Calculated properties

With GFN1-xTB (tight binding), we obtain for InGaAlAs3 [P3m1] a lowest optical-branch frequency at the BZ center (negative for an imaginary mode) of 13.87 cm^-1.

With PBE, we obtain for Mg5ZnO6 [P2/m, No. 10] (+2.25% shear strain between [001] and [100]) a lowest optical-branch frequency at the BZ center (negative for an imaginary mode) of 143.8 cm^-1, an average high-frequency dielectric constant of 3.454 and a directionally averaged long-wavelength refractive index of 1.859.

Calculations on 1T-HfSe2 [P-3m1] (+3% biaxial strain in the (0001) plane, other dimensions held) with PBE+D3(BJ) yield a lowest optical-branch frequency at the BZ center (negative for an imaginary mode) of 93.58 cm^-1.

Calculations on CsLaS2 [R-3m, No. 166] (+2% biaxial strain in the (0001) plane) with PET-OMAD-S (machine-learned potential) yield a lowest optical-branch frequency at the BZ center (negative for an imaginary mode) of 54.34 cm^-1.

With PET-OMAD-S (machine-learned potential), we obtain for ordered Cd0.5Zn0.5O [P-4m2, No. 115] (+4.5% shear strain between [110] and [001]) a lowest optical-branch frequency at the BZ center (negative for an imaginary mode) of 92.34 cm^-1.

With PBE, we obtain for ScInN2 [R-3m] a lowest optical-branch frequency at the BZ center (negative for an imaginary mode) of 123.8 cm^-1 and an average high-frequency dielectric constant of 9.253.

Calculations on wurtzite zinc selenide [P6_3mc, No. 186] with PBEsol yield a lowest optical-branch frequency at the BZ center (negative for an imaginary mode) of 51.45 cm^-1.

With PBEsol, we obtain for Sc2AlY3N6 [P2/m, No. 10] a lowest optical-branch frequency at the BZ center (negative for an imaginary mode) of 53.32 cm^-1.

Calculations on B2NP [R3m] (+2% biaxial strain in the (0001) plane, other dimensions held) with GFN1-xTB (tight binding) yield a lowest optical-branch frequency at the BZ center (negative for an imaginary mode) of 282.0 cm^-1.

Calculations on CdZnSeTe [Pmm2, No. 25] (-0.8% biaxial strain in the (100) plane) with PBE yield a lowest optical-branch frequency at the BZ center (negative for an imaginary mode) of 46.18 cm^-1.

Calculations on LiPb [Fd-3m, No. 227] with optB86b-vdW yield a lowest optical-branch frequency at the BZ center (negative for an imaginary mode) of 78.43 cm^-1.

Calculations on BeGa2O4 [P21/m] with GFN1-xTB (tight binding) yield a lowest optical-branch frequency at the BZ center (negative for an imaginary mode) of 79.16 cm^-1.

With PET-MAD-S 1.6 (machine-learned potential), we obtain for silver aluminum telluride [R-3m, No. 166] a lowest optical-branch frequency at the BZ center (negative for an imaginary mode) of 59.96 cm^-1.

Calculations on L12 ScPt3 with PBEsol yield a lowest optical-branch frequency at the BZ center (negative for an imaginary mode) of 123.9 cm^-1.

With PBEsol, we obtain for Cd3ZnS4 [P-43m] (-1% biaxial strain in the (001) plane) a lowest optical-branch frequency at the BZ center (negative for an imaginary mode) of 52.27 cm^-1.

With optB88-vdW, we obtain for 3R-MoS2 [R3m] a lowest optical-branch frequency at the BZ center (negative for an imaginary mode) of 274.4 cm^-1.

With SevenNet-0 (machine-learned potential), we obtain for Ti2MnOs [Fm-3m, No. 225] (at 6 GPa) a lowest optical-branch frequency at the BZ center (negative for an imaginary mode) of 120.8 cm^-1.

Calculations on CdZnTe2 [P3m1] with PBE+D3(BJ) yield a lowest optical-branch frequency at the BZ center (negative for an imaginary mode) of 27.24 cm^-1.

Calculations on HfWO4 [P4/mmm, No. 123] with PBE yield a lowest optical-branch frequency at the BZ center (negative for an imaginary mode) of 49.61 cm^-1.

With PBE, we obtain for silver selenide [I4/mmm, No. 139] (-0.5% biaxial strain in the (001) plane) a lowest optical-branch frequency at the BZ center (negative for an imaginary mode) of 40.99 cm^-1.

Calculations on Cu4OS [P-43m, No. 215] (+2% uniaxial strain along [111], other dimensions held) with PBEsol yield a lowest optical-branch frequency at the BZ center (negative for an imaginary mode) of 23.24 cm^-1.

With PET-OMAD-S+D3(BJ) (machine-learned potential), we obtain for ordered GaTe0.5Se0.5 [P-3m1, No. 164] (+1.2% biaxial strain in the (0001) plane) a lowest optical-branch frequency at the BZ center (negative for an imaginary mode) of 15.29 cm^-1.

Calculations on NiAs-type nickel(II) telluride (-3% uniaxial strain along [0001], other dimensions held) with PBEsol yield a lowest optical-branch frequency at the BZ center (negative for an imaginary mode) of 98.98 cm^-1.

With PET-OMAD-S (machine-learned potential), we obtain for NaLiPdH4 [I-4m2, No. 119] a lowest optical-branch frequency at the BZ center (negative for an imaginary mode) of 153.6 cm^-1.